freestanding ZrO2 membrane with (001) faces and 6 cation layers, derived from the tetragonal P42/nmc polymorph, indexed with a = 3.6 Å, b = 3.6 Å, c = 5.2 Å, 1 × (O → NH) per 26 Å² on each surface | one-shot HSE06 on r2SCAN+rVV10 orbitals and geometries (remark: not checked against measurements; sensitive to the arrangement of H) | change in ionisation energy from the bare film (from the bulk band edge, mean of both faces) -0.98 eV
free-standing (111) slab of monoclinic (P21/c) Hf0.5Zr0.5O2 with 5 cation layers, Hf and Zr ordered in alternating planes, 2 × (O → NH) per face per 49 Å² surface cell | one-shot HSE06 on r2SCAN+rVV10 orbitals and geometries (remark: not checked against measurements; sensitive to the arrangement of H) | change in ionisation energy from the bare film (from the bulk band edge, mean of both faces) -0.97 eV
a free-standing (101) film of 8 cation layers cut from polar orthorhombic (Pca21) HfO2, polar axis c, with 1 HCl taken up on each face per 36 Å² cell | one-shot HSE06 on r2SCAN+rVV10 orbitals and geometries (remark: not checked against measurements; it may have no barrier to the lower form; sensitive to the arrangement of H; only metastable) | change in ionisation energy from the bare film (from the bulk band edge, mean of both faces) 1.41 eV
a free-standing (001) film of 6 cation layers cut from θ (C2/m) Al2O3, indexed on a 11.8 × 2.9 × 5.6 Å cell, 2×1 cell, with 2 HF taken up on each face per 34 Å² cell | one-shot HSE06 on r2SCAN+rVV10 orbitals and geometries (remark: not checked against measurements; sensitive to the arrangement of H) | change in ionisation energy from the bare film (from the bulk band edge, mean of both faces) 0.06 eV
brookite TiO2(001) (Pbca, free-standing slab, 6 cation layers), indexing cell 9.2 Å × 5.4 Å × 5.1 Å, HF uptake of 2 per 50 Å² per side | one-shot HSE06 on r2SCAN+rVV10 orbitals and geometries (remark: not checked against measurements; sensitive to the arrangement of H) | change in ionisation energy from the bare film (from the bulk band edge, mean of both faces) 0.53 eV